{"formula": "Zn3AuPd2", "sg": "P4/mmm", "xc": "PET-MAD-S 1.6 (machine-learned potential)", "volume [A^3/atom]": 14.5}